Computed values

VSiSb(100) surface (#129), 3.5 Å thin film / DFT (LDA) (remark: doubtful: the run may have ended in a false, metastable or unconverged electronic or spin state) / net moment: 0.0 μB/atom